Calculated properties

We ran HSE06+D3 on triclinic C3H7NO2 (space group P-1, triclinic) (under an applied pressure of 2 GPa) (remark: doubtful: two programs disagree under rVV10) and found that its orientationally averaged effective hole mass (harmonic average) is 3.736 mₑ.
When tetragonal HgNa2GeS4 (space group I-42m, tetragonal) is calculated with DFT (PBEsol), the orientationally averaged effective hole mass (harmonic average) is 1.434 mₑ, the G_VRH is 5.69 GPa, the E_Hill is 16.27 GPa, the second-order elastic constant C11 is 46.42 GPa and the second-order elastic constant C12 is 38.95 GPa.
We ran MS-PBEl on Zr2HfS2Se4 (space group P3m1) and found that its orientationally averaged effective hole mass (harmonic average) is 0.285 mₑ.
We ran HSE06+D3(BJ) on C5H4N2O3S2 (space group P-1) (remark: doubtful) and found that its orientationally averaged effective hole mass (harmonic average) is 1.805 mₑ.
When PbMgSeTe (space group Pmn21) is calculated with SCAN, the orientationally averaged effective hole mass (harmonic average) is 0.445 mₑ.
We ran rev-vdW-DF2 on triclinic N (space group P-1, triclinic) (-1.5% [010] uniaxial strain) (remark: doubtful) and found that its orientationally averaged effective hole mass (harmonic average) is 5.070 mₑ.
We ran LAK on tetragonal In2B3N5 (space group I-4m2, tetragonal) (under an applied pressure of 2 GPa) (remark: doubtful) and found that its orientationally averaged effective hole mass (harmonic average) is 0.572 mₑ.
When orthorhombic tridymite (SiO2) (space group C222_1, orthorhombic) (-2% [100] uniaxial strain) is calculated with DFT (r2SCAN) (remark: doubtful), the orientationally averaged effective hole mass (harmonic average) is 2.729 mₑ.
When Pb2CdSnSe4 (space group R3m) is calculated with MS-B86bl, the orientationally averaged effective hole mass (harmonic average) is 0.269 mₑ.
We ran SCAN on Ba4Ge2N4Br2ICl (space group P1) (remark: doubtful) and found that its orientationally averaged effective hole mass (harmonic average) is 2.873 mₑ.
When KLiNb2S6 (space group R3) (+3% biaxial strain in the (10-10) plane) is calculated with DFT (r2SCAN), the orientationally averaged effective hole mass (harmonic average) is 0.821 mₑ, the energy relative to the unstrained structure is 6.750 meV atom⁻¹ and the average in-plane stress (tensile positive) is 1.386 GPa.
When K2TiBr4I2 (space group C2/m) (at 1.5 GPa) is calculated with DFT (r2SCAN), the orientationally averaged effective hole mass (harmonic average) is 1.036 mₑ and the median of the energy distribution of optical transitions is 4.187 eV.
When rhombohedral CrCsTe2 (space group R3m, rhombohedral) (-1% (0001) biaxial strain) is calculated with DFT (PBEsol), the orientationally averaged effective hole mass (harmonic average) is 0.492 mₑ, the maximum site-projected spin moment is 3.056 μ_B, the magnetocrystalline anisotropy energy (MAE, easy axis positive) is 0.083 meV atom⁻¹, the Ku is 0.436 MJ/m³, the mL (most magnetic element) is 0.039 μ_B and the energy relative to the unstrained structure is 1.470 meV atom⁻¹.
We ran DFT-LDA on tetragonal ZrHfO4 (space group P4/nmm, tetragonal) (remark: doubtful) and found that its orientationally averaged effective hole mass (harmonic average) is 0.725 mₑ.
We ran vdW-DF-C09 on CsYHgSe3 (space group Cmcm) (-0.75% uniaxial strain along [010]) and found that its orientationally averaged effective hole mass (harmonic average) is 0.440 mₑ.
When monoclinic C2H12Ga2N2 (space group P2_1/c, monoclinic) (under an applied pressure of 0.5 GPa) is calculated with r²SCAN+D3(BJ) (remark: doubtful), the orientationally averaged effective hole mass (harmonic average) is 2.133 mₑ.
We ran DFT (r2SCAN) on monoclinic NaCsO2 (space group C2/c, monoclinic) (remark: doubtful) and found that its orientationally averaged effective hole mass (harmonic average) is 2.859 mₑ.
We ran DFT (PBEsol) on delafossite AgInO2 (under +2.25% shear between [1-100] and [11-20]) (remark: doubtful: the gap is so narrow that the bands may be inverted) and found that its orientationally averaged effective hole mass (harmonic average) is 0.831 mₑ.
We ran DFT (r2SCAN) on reidite (ZrSiO4) (+0.75% (110) biaxial strain) and found that its orientationally averaged effective hole mass (harmonic average) is 1.630 mₑ, its energy relative to the unstrained structure is 1.320 meV atom⁻¹ and its average in-plane stress (tensile positive) is 3.218 GPa.
We ran LAK on cubic SnMg6O8 (space group Fm-3m, cubic) (-1.5% (001) biaxial strain) (remark: doubtful) and found that its orientationally averaged effective hole mass (harmonic average) is 1.480 mₑ.
When triclinic Mg10N4SeS3 (space group P1, triclinic) is calculated with TM, the orientationally averaged effective hole mass (harmonic average) is 0.449 mₑ.